zircon (ZrSiO4), P interstitial / r2SCAN with HSE06 band edges (remark: a lower state may be missing; an unsure finite-size correction; the host's gap may be too narrow) / transition level above valence band (+3/+1) 3.88 eV / transition level below conduction band (+3/+1) 2.57 eV